First-principles data

low-density a-InGaZnO₄ model with ρ = 4.75 g·cm⁻³, O atom (bonded to 1 In and 2 Ga; 2.78 Å from the defect) at interstitial H (charge -1; as H on metal; nearest metals Ga at 1.5 Å and In at 3.3 Å)
functional: r²SCAN
remark: not checked against measurements; a learned potential made the glass; usually not the lowest form at this charge; without the cell's charged background, about 0.2 eV higher per unit of positive charge; with the core hole its sign may differ
initial-state O 1s binding-energy shift (relative to its element's mean in the defect-free film): 0.39 eV
initial-state O 1s binding-energy shift (relative to the same atom without the defect): -0.10 eV

indium zinc oxide (amorphous, 2 In per 1 Zn), O atom (bonded to 4 In and 1 Zn; to 3 In and 1 Zn without the defect; 2.90 Å from the defect) at an O vacancy holding one H (charge -1; as H on metal; the missing O was bonded to 3 In and 1 Zn; nearest metals Zn at 1.8 Å, In at 1.8 Å, In at 2.2 Å, Zn at 2.9 Å and In at 3.2 Å)
functional: r²SCAN
remark: not checked against measurements; a learned potential made the glass; it may ionize in a larger cell; metals trap two of the electrons, and in HSE06 such forms are almost never as stable as charge +1; without the cell's charged background, about 0.2 eV higher per unit of positive charge; with the core hole its sign may differ
initial-state O 1s binding-energy shift (relative to its element's mean in the defect-free film): 0.19 eV
initial-state O 1s binding-energy shift (relative to the same atom without the defect): 0.06 eV

non-crystalline In–Ga–Zn oxide with [In]:[Ga]:[Zn] = 2:1:1, O atom (of a hydroxyl; neighbours Ga at 1.84 Å (which has 4 O), In at 2.12 Å (5 O); H at 1.018 Å; 1.02 Å from the defect) at interstitial H (charge -1; as a hydroxyl; nearest metals Ga at 2.4 Å, Zn at 2.5 Å, In at 2.6 Å, Zn at 2.7 Å and Ga at 3.1 Å)
functional: r²SCAN
remark: not checked against measurements; a learned potential made the glass; metals trap two of the electrons, and in HSE06 such forms are almost never as stable as charge +1; includes a lasting rearrangement of the glass; without the cell's charged background, about 0.2 eV higher per unit of positive charge; with the core hole its sign may differ
initial-state O 1s binding-energy shift (relative to its element's mean in the defect-free film): 0.35 eV
initial-state O 1s binding-energy shift (relative to the same atom without the defect): 0.29 eV

gallium zinc oxide (amorphous, 1 Ga per 1 Zn), O atom (bonded to 3 Ga; 2.62 Å from the defect) at an O vacancy holding one H (charge +1; as H on metal; the missing O was bonded to 3 Ga; nearest metals Ga at 1.7 Å, Ga at 2.0 Å, Ga at 2.7 Å, Zn at 3.2 Å and Zn at 3.2 Å)
functional: r²SCAN
remark: not checked against measurements; a learned potential made the glass; without the cell's charged background, about 0.2 eV higher per unit of positive charge; with the core hole its sign may differ
initial-state O 1s binding-energy shift (relative to its element's mean in the defect-free film): 0.72 eV
initial-state O 1s binding-energy shift (relative to the same atom without the defect): 0.06 eV

amorphous Ga2O3, O atom (bonded to 3 Ga; 3.93 Å from the defect) at interstitial H (charge -1; as H on metal; nearest metals Ga at 1.7 Å, Ga at 1.8 Å, Ga at 2.6 Å, Ga at 3.2 Å and Ga at 3.4 Å)
functional: r²SCAN
remark: not checked against measurements; a learned potential made the glass; usually not the lowest form at this charge; without the cell's charged background, about 0.2 eV higher per unit of positive charge; with the core hole its sign may differ
initial-state O 1s binding-energy shift (relative to its element's mean in the defect-free film): -0.55 eV
initial-state O 1s binding-energy shift (relative to the same atom without the defect): -0.18 eV

amorphous In-Ga-Zn oxide (In:Ga:Zn = 2:1:2), O atom (neighbours Zn at 1.96 Å (which has 4 O), Zn at 2.06 Å (5 O), In at 2.11 Å (4 O), In at 2.17 Å (6 O)), defect-free, quenched sample 1
functional: r²SCAN
remark: not checked against measurements; a learned potential made the glass
initial-state O 1s binding-energy shift (relative to its element's mean in the defect-free film): 0.40 eV

indium zinc oxide (amorphous, 5 In per 1 Zn), O atom (neighbours In at 2.02 Å (which has 5 O), In at 2.09 Å (5 O), In at 2.10 Å (3 O); 2.88 Å from the defect) at an O vacancy (charge 0; the missing O was bonded to 1 In and 2 Zn; nearest metals In at 1.7 Å, Zn at 1.7 Å, Zn at 2.6 Å, In at 3.5 Å and In at 3.6 Å)
functional: r²SCAN
remark: not checked against measurements; a learned potential made the glass; with the core hole its sign may differ
initial-state O 1s binding-energy shift (relative to its element's mean in the defect-free film): 0.01 eV
initial-state O 1s binding-energy shift (relative to the same atom without the defect): 0.24 eV

non-crystalline In–Ga–Zn oxide with [In]:[Ga]:[Zn] = 3:2:1, O atom (bonded to 2 In, 1 Ga and 1 Zn; 2.43 Å from the defect) at an O vacancy (charge +2; the missing O was bonded to 3 In and 1 Ga; nearest metals Ga at 2.1 Å, In at 2.3 Å, In at 2.4 Å, In at 2.8 Å and Zn at 2.9 Å)
functional: r²SCAN
remark: not checked against measurements; a learned potential made the glass; includes a lasting rearrangement of the glass; without the cell's charged background, about 0.2 eV higher per unit of positive charge; with the core hole its sign may differ
initial-state O 1s binding-energy shift (relative to its element's mean in the defect-free film): 0.28 eV
initial-state O 1s binding-energy shift (relative to the same atom without the defect): 0.09 eV

non-crystalline In–Ga–Zn oxide with [In]:[Ga]:[Zn] = 4:1:1, O atom (bonded to 3 In; 3.81 Å from the defect) at interstitial H (charge -1; as a hydroxyl; nearest metals Zn at 2.5 Å, In at 2.8 Å, In at 2.8 Å, Ga at 3.0 Å and Ga at 3.1 Å)
functional: r²SCAN
remark: not checked against measurements; a learned potential made the glass; it may ionize in a larger cell; metals trap two of the electrons, and in HSE06 such forms are almost never as stable as charge +1; without the cell's charged background, about 0.2 eV higher per unit of positive charge; with the core hole its sign may differ
initial-state O 1s binding-energy shift (relative to its element's mean in the defect-free film): -0.44 eV
initial-state O 1s binding-energy shift (relative to the same atom without the defect): 0.17 eV

gallium zinc oxide (amorphous, 2 Ga per 1 Zn), O atom (neighbours Ga at 1.78 Å (which has 4 O), Zn at 1.91 Å (4 O), Zn at 1.93 Å (4 O); 2.27 Å from the defect) at an O vacancy holding one H (charge +1; as H on metal; the missing O was bonded to 2 Ga and 1 Zn; nearest metals Ga at 1.8 Å, Zn at 2.0 Å, Ga at 2.5 Å, Zn at 3.1 Å and Ga at 3.3 Å)
functional: r²SCAN
remark: not checked against measurements; a learned potential made the glass; without the cell's charged background, about 0.2 eV higher per unit of positive charge; with the core hole its sign may differ
initial-state O 1s binding-energy shift (relative to its element's mean in the defect-free film): -0.23 eV
initial-state O 1s binding-energy shift (relative to the same atom without the defect): 0.58 eV

amorphous In2O3, O atom (bonded to 4 In; 3.20 Å from the defect) at an O vacancy (charge +2; the missing O was bonded to 4 In; nearest metals In at 2.2 Å, In at 2.5 Å, In at 2.9 Å, In at 3.0 Å and In at 3.6 Å)
functional: r²SCAN
remark: not checked against measurements; a learned potential made the glass; without the cell's charged background, about 0.2 eV higher per unit of positive charge; with the core hole its sign may differ
initial-state O 1s binding-energy shift (relative to its element's mean in the defect-free film): 0.88 eV
initial-state O 1s binding-energy shift (relative to the same atom without the defect): 0.34 eV

amorphous In-Ga-Zn oxide (In:Ga:Zn = 5:1:3), O atom (bonded to 3 In; 3.18 Å from the defect) at an O vacancy holding two H (charge +2; as one H on metal and a hydroxyl; the missing O was bonded to 3 In and 1 Zn; nearest metals In at 2.0 Å, In at 2.5 Å, In at 2.6 Å, Zn at 2.6 Å and In at 3.6 Å)
functional: r²SCAN
remark: not checked against measurements; a learned potential made the glass; without the cell's charged background, about 0.2 eV higher per unit of positive charge; with the core hole its sign may differ
initial-state O 1s binding-energy shift (relative to its element's mean in the defect-free film): -0.01 eV
initial-state O 1s binding-energy shift (relative to the same atom without the defect): 0.15 eV

amorphous In-Ga-Zn oxide (In:Ga:Zn = 2:3:1), O atom (bonded to 2 In and 1 Ga; 3.62 Å from the defect) at an O vacancy (charge +2; the missing O was bonded to 1 In, 1 Ga and 1 Zn; nearest metals In at 2.8 Å, Zn at 2.9 Å, Ga at 3.1 Å, In at 3.3 Å and Ga at 3.5 Å)
functional: r²SCAN
remark: not checked against measurements; a learned potential made the glass; includes a lasting rearrangement of the glass; without the cell's charged background, about 0.2 eV higher per unit of positive charge; with the core hole its sign may differ
initial-state O 1s binding-energy shift (relative to its element's mean in the defect-free film): 0.24 eV
initial-state O 1s binding-energy shift (relative to the same atom without the defect): 0.39 eV

non-crystalline In–Ga–Zn oxide with [In]:[Ga]:[Zn] = 1:2:1, O atom (neighbours Ga at 1.85 Å (which has 4 O), Ga at 1.99 Å (5 O), In at 2.24 Å (6 O), In at 2.47 Å (6 O); 2.54 Å from the defect) at an O vacancy (charge +2; the missing O was bonded to 1 In and 2 Ga; nearest metals Ga at 2.1 Å, In at 2.4 Å, Ga at 2.5 Å, Ga at 3.2 Å and Ga at 3.4 Å)
functional: r²SCAN
remark: not checked against measurements; a learned potential made the glass; without the cell's charged background, about 0.2 eV higher per unit of positive charge; with the core hole its sign may differ
initial-state O 1s binding-energy shift (relative to its element's mean in the defect-free film): 0.67 eV
initial-state O 1s binding-energy shift (relative to the same atom without the defect): 0.71 eV

indium zinc oxide (amorphous, 1 In per 1 Zn), O atom (bonded to 3 In and 1 Zn; 3.05 Å from the defect) at an O vacancy (charge +2; the missing O was bonded to 2 In and 1 Zn; nearest metals In at 2.0 Å, In at 2.1 Å, Zn at 2.8 Å, Zn at 3.3 Å and Zn at 3.5 Å)
functional: r²SCAN
remark: not checked against measurements; a learned potential made the glass; without the cell's charged background, about 0.2 eV higher per unit of positive charge; with the core hole its sign may differ
initial-state O 1s binding-energy shift (relative to its element's mean in the defect-free film): 0.28 eV
initial-state O 1s binding-energy shift (relative to the same atom without the defect): 0.18 eV

non-crystalline In–Ga–Zn oxide with [In]:[Ga]:[Zn] = 4:2:3, O atom (neighbours Zn at 1.93 Å (which has 3 O), Zn at 2.02 Å (4 O), In at 2.17 Å (4 O), In at 2.18 Å (5 O); 2.6 Å from the defect) at an O vacancy holding one H (charge +1; as H on metal; the missing O was bonded to 2 In and 1 Zn; nearest metals In at 2.0 Å, Zn at 2.1 Å, In at 2.1 Å, Ga at 3.5 Å and In at 3.5 Å)
functional: r²SCAN
remark: not checked against measurements; a learned potential made the glass; without the cell's charged background, about 0.2 eV higher per unit of positive charge; with the core hole its sign may differ
initial-state O 1s binding-energy shift (relative to its element's mean in the defect-free film): 0.75 eV
initial-state O 1s binding-energy shift (relative to the same atom without the defect): 0.68 eV